Computed values

Task: estimate the HSE06 ΔSCF on r2SCAN+rVV10 geometries result for a C atom (in a molecule with no bond to the surface; bonded to O and 2 C; one of 2 alike) of intact adsorbed acetylacetone (enol) on α-cristobalite SiO2(101) with 4.9 single silanols per nm² (coverage 0.61 per nm²) (remark: not checked against measurements).
Answer: core-level C 1s binding-energy shift (relative to C bonded to O and 2 C in gaseous Hacac, 1.25, 1.43 and 1.50 Å from its heavy neighbours) 0.33 eV

Task: estimate the HSE06 ΔSCF on r2SCAN+rVV10 geometries result for a C atom (bonded to H, 2 C and Hf; one of 5 alike) of intact adsorbed HfCp(NMe2)3 on OH-terminated m-HfO$_{2}$($\bar{1}$11) (terminal OH: 2.3 nm⁻², bridging OH: 2.3 nm⁻²) (surface coverage 0.76 nm⁻²) (remark: not checked against measurements).
Answer: core-level C 1s binding-energy shift (relative to C bonded to H, 2 C and Hf in gaseous HfCp(NMe2)3) 0.08 eV

Q: What does RPBE ΔSCF on r2SCAN+rVV10 geometries give for a C atom (bonded to 2 H, C and Al; one of 3 alike) of intact adsorbed AlEt3 on Ru(0001) surface with a 1/4 ML p(2×2) oxygen adlayer in hcp hollow sites (surface coverage 0.99 nm⁻²) (remark: not checked against measurements)?
A: The core-level C 1s binding-energy shift (relative to C bonded to 2 H, C and Al in gaseous AlEt3, after adding the adsorbate-free surface's work function) is -1.38 eV.